First-principles data

Within DFT (PBE), the (100) TiVO4 surface (space group #119) (3.8 Å film) is found to have an average DOS within approximately ±0.2 eV of the Fermi level of 0.539 states/eV per atom, a near-E_F spin polarization of 84.29 % and a max. atomic spin moment m_s of 0.585 Bohr magnetons.

Within PBE+D4, the (110) CuSe surface (space group #216) (5.7 Å film) is found to have an average DOS within approximately ±0.2 eV of the Fermi level of 1.424 states/eV per atom.

Within DFT (r2SCAN), the (010) Ti2CN surface (space group #59) (6.4 Å film) is found to have an average DOS within approximately ±0.2 eV of the Fermi level of 0.282 states/eV per atom.

WMo2 (space group #69) was studied in DFT (PBEsol), where its average DOS within approximately ±0.2 eV of the Fermi level equals 0.590 states/eV per atom and its average electron speed at the Fermi level equals 7.264 10⁵ m/s.

Within vdW-DF, a (001) film of Ir (about 10 Å thick, with Ru for the outermost Ir) is found to have an average DOS within approximately ±0.2 eV of the Fermi level of 1.190 states/eV per atom.

V2Cl (space group #21) was studied in r²SCAN+rVV10, where its average DOS within approximately ±0.2 eV of the Fermi level equals 0.914 states/eV per atom and its average electron speed at the Fermi level equals 2.515 10⁵ m/s.

CrAsBr (space group #156) was studied in rev-vdW-DF2 (remark: doubtful), where its average DOS within approximately ±0.2 eV of the Fermi level equals 0.201 states/eV per atom and its near-E_F spin polarization equals 40.49 %.

Within DFT (r2SCAN), the (110) CoPt2Ni surface (space group #47) (4.4 Å film) is found to have an average DOS within approximately ±0.2 eV of the Fermi level of 1.047 states/eV per atom, a near-E_F spin polarization of -60.20 % and a max. atomic spin moment m_s of 2.255 Bohr magnetons.